DFT results

YMoN3 (No. 11) | PET-OMat-S (machine-learned potential) (remark: without LO-TO splitting) | top optical phonon: 913 cm⁻¹
Hf2Au3 (P4/nmm) | PET-OMat-S (machine-learned potential) (remark: without LO-TO splitting) | top optical phonon: 157 cm⁻¹
V5Ru6Si (No. 65) | MACE-MPA-0 (machine-learned potential) (remark: without LO-TO splitting) | top optical phonon: 355 cm⁻¹
Ag4Zn3 (No. 139) | PBEsol (remark: without LO-TO splitting) | top optical phonon: 175 cm⁻¹
AgBS2 (No. 4) | r2SCAN (remark: without LO-TO splitting) | top optical phonon: 911 cm⁻¹
Ti3WNi2 (No. 123) | PBEsol (remark: without LO-TO splitting) | top optical phonon: 293 cm⁻¹
Cu8Al (No. 139) | PET-OMat-S (machine-learned potential) (remark: without LO-TO splitting) | top optical phonon: 284 cm⁻¹
B5P2AsSb2 (No. 44) | PET-OMAD-S+D3(BJ) (machine-learned potential) (remark: without LO-TO splitting) | top optical phonon: 734 cm⁻¹
HfRuCoAl (No. 216) | PBEsol (remark: without LO-TO splitting) | top optical phonon: 298 cm⁻¹
TiCrIrZn (No. 216) | r2SCAN (remark: without LO-TO splitting) | top optical phonon: 276 cm⁻¹
ScPd2Cu (No. 139) | PBEsol (remark: without LO-TO splitting) | top optical phonon: 230 cm⁻¹
Rh3Ga2Al2 (No. 166) | PET-OMat-S (machine-learned potential) (remark: without LO-TO splitting) | top optical phonon: 321 cm⁻¹
ordered In0.2Ga0.6Al0.2P (No. 8) | PET-OMat-S (machine-learned potential) (remark: without LO-TO splitting) | top optical phonon: 424 cm⁻¹
InGa2B2P5 (No. 160) | PET-OMAD-S+D3(BJ) (machine-learned potential) (remark: without LO-TO splitting) | top optical phonon: 728 cm⁻¹
Sc3As2S (Immm) | PBEsol (remark: without LO-TO splitting) | top optical phonon: 291 cm⁻¹
RhCo3Ni2 (P3m1) | PBEsol (remark: without LO-TO splitting) | top optical phonon: 299 cm⁻¹
Mg3Y3Au2Cu (No. 189) | PET-OMAD-S (machine-learned potential) (remark: without LO-TO splitting) | top optical phonon: 254 cm⁻¹
CaRh2GaSi (No. 129) | PBEsol (remark: without LO-TO splitting) | top optical phonon: 431 cm⁻¹
CaPd3Au2 (No. 166) | PBEsol (remark: without LO-TO splitting) | top optical phonon: 234 cm⁻¹
CaAgF4 (No. 88) | SevenNet-0+D3(BJ) (machine-learned potential) (remark: without LO-TO splitting) | top optical phonon: 446 cm⁻¹
MnFe2Co3 (No. 65) | MEAM (force field) (remark: without LO-TO splitting) | top optical phonon: 300 cm⁻¹
Ca2BiAs (No. 123) | PBEsol (remark: without LO-TO splitting) | top optical phonon: 180 cm⁻¹
TaPt2 (No. 71) | PBEsol (remark: without LO-TO splitting) | top optical phonon: 173 cm⁻¹
Rh2Pt3 (No. 139) | PBEsol (remark: without LO-TO splitting) | top optical phonon: 220 cm⁻¹